cubic tin selenide SnSe2 [Pa-3, No. 205] by PET-OMat-S (machine-learned potential) (remark: doubtful: the cell is unstable against strain in DFT) => compression modulus 55 GPa